{"formula": "ordered Ga₀.₆Al₀.₄P₀.₄Sb₀.₆", "sg": "Cm", "xc": "r²SCAN", "mean atomic volume [Å^3/atom]": 25.2}
{"formula": "BeGeSb₂", "sg": "I4̄2d", "case": "(110)-oriented surface, 4.1 Å film", "xc": "HISS", "calculated direct band gap [eV]": 1.518}